{"compound": "VGe2Sb(11-20)", "space_group": "R3m, #160", "system": "3.6 Å thick film", "method": "PBE", "ionization potential [eV]": 4.70}